PBEsol run on VPbO2 (R-3m), +3% uniaxial strain along [1-100] finished: near-Fermi-level density of states (DOS, window half-width ≈ 0.2 eV) = 0.819 states/eV per atom, mean magnitude of the group velocity on the Fermi surface = 2.389 10⁵ m/s, spin polarisation near the Fermi level = 88.78 %, maximum site-projected spin moment = 1.480 Bohr magnetons, uniaxial stress (+ tensile, − compressive) = 1.781 GPa
PBEsol run on Mg3Zn4O7 (R3m), +3% biaxial strain in the (0001) plane finished: volume per atom = 12 Å^3/atom
r²SCAN run on B5N2As2Sb (R3m) finished: volume per atom = 12 Å^3/atom
PBEsol run on orthorhombic ordered Mg0.5Zn0.5O (Cmmm, No. 65), +1.5% biaxial strain in (001), no Poisson relaxation finished: E_strained − E_unstrained = 3.669 meV atom⁻¹, average in-plane stress (tensile positive) = 3.384 GPa
PBEsol+SOC run on tetragonal Hf2As (I4/mmm, No. 139) finished: near-Fermi-level density of states (DOS, window half-width ≈ 0.2 eV) = 0.697 states/eV per atom, mean magnitude of the group velocity on the Fermi surface = 3.634 10⁵ m/s
AM05 run on rhombohedral NaAlS2 (R-3m, No. 166) (remark: doubtful: the cell is unstable against strain in DFT) finished: elastic tensor component C11 = 98.40 GPa, elastic tensor component C12 = 27.51 GPa, elastic tensor component C13 = 15.31 GPa, elastic tensor component C33 = 174.0 GPa, elastic tensor component C44 = -22.97 GPa
PET-OMAD-S (machine-learned potential) run on rock-salt RbCl (Fm-3m) finished: Voigt–Reuss–Hill shear modulus = 8.41 GPa, Young's modulus E in the Hill approximation = 21.54 GPa, elastic tensor component C11 = 37.85 GPa, elastic tensor component C12 = 5.57 GPa, elastic tensor component C44 = 5.27 GPa, isotropic Poisson ratio (VRH) = 0.280 [expt.: shear modulus 7.64 GPa (rock salt, 300 K, Hill average of single-crystal elastic constants, ultrasonic pulse), Young's modulus 19.73 GPa (NaCl structure, polycrystal, 298 K, Voigt-Reuss-Hill average of single-crystal constants, from single-crystal elastic constants), C11 36.1 GPa (single crystal, 300 K), C12 6.2 GPa (single crystal, 300 K), C44 4.93 GPa (NaCl structure, single crystal, 4.2 K, adiabatic), Poisson's ratio 0.296 (rock salt, 300 K, Hill average of single-crystal elastic constants, resonance)]
r²SCAN run on orthorhombic Pb3C2Ge (Imm2, No. 44) finished: density = 8.790 g/cc, average nearest-neighbor distance ⟨dNN⟩ = 2.384 Å, lattice constant a = 3.917 Å, length of lattice vector b = 12.03 Å, cell length c = 5.758 Å, average distance from the Pb site to its first coordination shell = 2.343 Å
PBEsol run on trigonal Ga2AlPAs2 (P3m1, No. 156), biaxially strained by +0.75% in the (0001) plane (remark: without LO-TO splitting) finished: highest Γ-point phonon frequency = 403 1/cm
rVV10 run on trigonal ZrVS3Se (P3m1, No. 156) finished: volume per atom = 21 Å^3/atom
BLYP run on tetragonal Pt5SiP (P4/mmm, No. 123) finished: volume per atom = 16 Å^3/atom
r²SCAN run on tetragonal CaCu2SiS4 (I-42m, No. 121) (remark: doubtful) finished: electron band mass = 0.92 m0
rev-vdW-DF2 run on rhombohedral Pb4CdSTe4 (R3m, No. 160), +2.4% [11-20]/[1-100] shear strain finished: E_strained − E_unstrained = 0.959 meV atom⁻¹, τ = 0.391 GPa
PBEsol run on tetragonal barium dioxide (I4/mmm, No. 139), +3.6% [001]/[110] shear strain finished: E_strained − E_unstrained = 2.013 meV atom⁻¹, τ = 1.118 GPa
r²SCAN run on tetragonal KCu2SbSe4 (I-42m, No. 121) (remark: without LO-TO splitting) finished: highest Γ-point phonon frequency = 237 1/cm
PET-MAD-S 1.6+D3(BJ) (machine-learned potential) run on tetragonal CuGa2AsS2 (I-4m2, No. 119), +2% [100] uniaxial strain, lateral dimensions fixed finished: E_strained − E_unstrained = 3.171 meV atom⁻¹, uniaxial stress (+ tensile, − compressive) = 2.553 GPa